Simulation summary

KIr2SnSb in P4/nmm by r2SCAN => bulk modulus B0 38 GPa